Calculated properties

According to DFT-r2SCAN, Sn5S6 (space group C2/m) has a V/N of 26.8 Å³/atom.

According to DFT-r2SCAN, a neutral missing zinc atom (v_Zn) in tetragonal W₂Rh₃Zn (space group P4/mmm) (periodic cell with 24 atoms) has a density of states within about 0.4 eV of the Fermi energy of 0.655 states/eV per atom.